Calculated properties

* a shorted capacitor of polar (Pca21) ZrO2 (001) between CoAl(110) electrodes, 8 cation planes thick, CsCl-type CoAl strained to fit the film, abrupt single-domain model, polarization counted from cubic fluorite, polarized from bottom to top, with one O moved from the film's outermost layer into the electrode at the bottom interface, one per 80 Å², neutral cell, planes counted from the interface that the polarization points away from: r2SCAN+rVV10 (remark: not checked against measurements; the electrode is strained by up to 6.5%) defect-induced band shift relative to the Fermi level in cation plane 7 -0.01 eV, defect-induced band shift relative to the Fermi level in cation plane 8 0.00 eV